rVV10 predicts that Na2H16SO12 in P-1 (+2.25% biaxial strain in the (001) plane) has a m_e* of 0.51 m₀.
DFT (LDA) gives the rubidium cobalt hydride Rb3CoH6 in Fm-3m, cubic a m_e* of 0.67 m₀.